formula, symmetry, system, theory, remark, result, lab value
CaCuSn, P31m, "neutral native Ca interstitial (Ca(i)), simulation box of 27 atoms", HSE, -, density of states within about 0.4 eV of the Fermi level 0.349 states/eV per atom, -
chalcopyrite CuAlSe2, I-42d, "Pt dopant on a Cu site (Pt(Cu)), 1/8 substitution", mBJ, -, theoretical widest gap near the Fermi level 1.257 eV; theoretical gap between filled and empty levels 0.000 eV, undoped CuAlSe2 (I-42d): band gap 2.6 eV
MgCd2SeTe2, Cm, "neutral Te vacancy (site 2 of 4), 36-atom cell, from the pure elements", PET-MAD-S 1.6 (machine-learned potential), -, formation energy 3.05 eV, -
KTaO3, R-3, "(10-11) slab, slab thickness = 13.6 Å", HISS, -, electron affinity 0.97 eV, -
Hf2NbVN4, Cm, "(010) surface, 4.7 Å film", SevenNet-l3i5 (machine-learned potential), -, surface energy 2.40 J/m², -
Ge2Si2C, Cm, "neutral C vacancy (V(C)) (site 1 of 2), simulation box of 50 atoms", HSE, -, density of states within about 0.4 eV of the Fermi level 0.076 states/eV per atom, -
Be2SnSiAs4, I-4, -, PBEsol0, -, volume 20.0 Å³ per atom, -
HfTiSe3Te, P3m1, "I dopant on a Te site (I(Te)), 1/4 substitution", r²SCAN+D3(BJ), -, density of states within about 0.4 eV of the Fermi level 0.428 states/eV per atom, -
BaB2SnO6, R-3, -, r²SCAN0, -, theoretical widest gap near the Fermi level 6.900 eV; theoretical gap between filled and empty levels 6.900 eV, -
Co5Pd, P-3m1, "(11-20) slab, slab thickness = 7.6 Å", HISS, doubtful: it includes the strain energy of another functional's geometry, surface energy 1.78 J/m², -
Ba2SrCaTe4, P2/m, -, WC, doubtful: it includes the strain energy of another functional's geometry, formation energy -1.72 eV per atom, -
V6Ga2C, I4/mmm, "(101) slab, slab thickness = 13.2 Å", HSE, doubtful: it includes the strain energy of another functional's geometry, surface energy 2.47 J/m², -
Ba2Pd4SnSb3, P-4m2, "neutral Sb vacancy (V(Sb)) (5-fold site), simulation box of 30 atoms", r²SCAN, -, mean outward shift of the defect site's first shell of neighbours 0.426 Å; largest shift of a host atom 0.487 Å, -
MnCo4Ga3, R-3m, -, PBEsol+DMFT, -, largest lasting moment of a d shell in the paramagnet 3.419 μB; largest instantaneous moment of a d shell 3.602 μB, -
Ca2Al2O5, Ima2, "Ag substituting for Al (6-fold site), 12.5% Ag", HISS, -, theoretical gap between filled and empty levels 3.330 eV, -
CaHf4Zn5, P4/mmm, "(110) slab, slab thickness = 9.4 Å", r²SCAN, -, density of states within about 0.2 eV of the Fermi level 0.679 states/eV per atom, -
Co2AsTe2, P6_3/mmc, "two-dimensional crystal, thickness 1 layer", HSE06+D3(BJ), doubtful, work function 5.02 eV, -
CaTi2O5, P-1, -, r²SCAN, -, formation energy -3.40 eV per atom, -
Mg2La3In, C2/m, "Ge dopant on an In site (Ge(In)), 1/4 substitution", r²SCAN+SOC, -, substitution energy -0.41 eV, -
Sc2Co3In, P6_3/mmc, -, r²SCAN, doubtful, net magnetic moment 0.65 μB per atom, -
Ir7Ga, Fm-3m, -, optB88-vdW, -, density of states within about 0.4 eV of the Fermi level 0.842 states/eV per atom, -
Ag4Al5, P-1, "(100) slab, slab thickness = 4.0 Å", HSE12, -, theoretical band gap 0.00 eV, -
PdTeSe, P21/m, "(010) surface, 5.9 Å film", r²SCAN, -, mean distance to the nearest neighbour 2.520 Å; distance between the film's outermost nuclei 3.782 Å; shortest distance between two atoms 2.431 Å, -
HfTi2SiO8, Cmm2, -, HSE, -, lattice constant a 6.391 Å; lattice constant b 6.458 Å; lattice constant c 5.923 Å; density 5.845 g/cm³; mean distance to the nearest neighbour 1.867 Å; shortest distance between two atoms 1.791 Å, -